1. LaMo₂Si₂C (space group P4/mmm): PET-OMAD-S (machine-learned potential) mean atomic volume 16.0 Å^3/atom
2. Cd4SnSiO8 (space group P2/m): PBEsol mean atomic volume 11.8 Å^3/atom